Calculated properties

- Rh$_2$Hf$_3$C$_2$ (P-3m1), (01-13) surface plane: r2SCAN work function φ 3.9 eV
- K$_2$Te(111)/ε-GaSe(0001) interface: r²SCAN+rVV10 ideal work of separation 0.183 J/m2, minimum atom–atom distance between film and substrate 3.32 Å, interface dipole -0.558 eV
- Pbcn W2C(010) on P42/n Ag4SiO4(110): r²SCAN+rVV10 (remark: this method failed a lab check: work of separation) ideal work of separation 3.00 J/m2
- Sr0.5Pb0.5Sn0.75Ti0.25O3/PbSn0.75Ti0.25O3 on KNbO3(001): a dielectric-dependent hybrid + spin-orbit coupling valence band lineup (Sr$_{0.5}$Pb$_{0.5}$Sn$_{0.75}$Ti$_{0.25}$O$_3$ measured from PbSn$_{0.75}$Ti$_{0.25}$O$_3$) -0.0109 eV, calculated band gap of Sr$_{0.5}$Pb$_{0.5}$Sn$_{0.75}$Ti$_{0.25}$O$_3$ 3.93 eV, calculated band gap of PbSn$_{0.75}$Ti$_{0.25}$O$_3$ 3.41 eV
- CoSn(0001)/Au(111) interface, fit 2: r²SCAN+rVV10 ideal work of separation 2.44 J/m2, minimum atom–atom distance between film and substrate 2.67 Å, work function difference (CoSn minus Au) -0.617 eV
- Ni$_2$In$_3$(01-11) on tetragonal BaTiO$_3$(100): r²SCAN+rVV10 with HSE06 band edges (remark: this method failed a lab check: a barrier's change between two metals on one substrate) E$_c$ − E$_F$ at the interface 0.122 eV, E$_F$ − E$_v$ at the interface 3.16 eV
- monolayer GaTe on Mo(110): r²SCAN+rVV10 with HSE06 band edges (remark: this method failed a lab check: a barrier's change between two contacts, against spectra) E$_c$ − E$_F$ at the interface 0.660 eV, E$_F$ − E$_v$ at the interface 1.46 eV
- Ir(100)/LiI(100) interface: r²SCAN+rVV10 (remark: this method failed a lab check: work of separation) ideal work of separation 1.05 J/m2
- film of SiO$_2$(100) (I-42d) on GaF$_3$(10-14): r²SCAN+rVV10 with HSE06 band edges valence band lineup (SiO$_2$ measured from GaF$_3$) 2.11 eV, conduction band lineup (SiO$_2$ measured from GaF$_3$) 2.17 eV
- F-43m ZnS(110) on R-3m Bi2Te3(0001): r²SCAN+rVV10 with HSE06 band edges valence band lineup (ZnS measured from Bi$_2$Te$_3$) -1.05 eV, conduction band lineup (ZnS measured from Bi$_2$Te$_3$) 2.10 eV
- Fm-3m Pt(111) on Pbcm PbO(100): r²SCAN+rVV10 minimum atom–atom distance between film and substrate 2.74 Å, interface dipole 2.15 eV
- Ta$_2$N(0001) on BaMg$_2$Sb$_2$(0001): r²SCAN+rVV10 with HSE06 band edges (remark: this method failed a lab check: a barrier's change between two metals on one substrate) E$_c$ − E$_F$ at the interface 0.144 eV, E$_F$ − E$_v$ at the interface 1.02 eV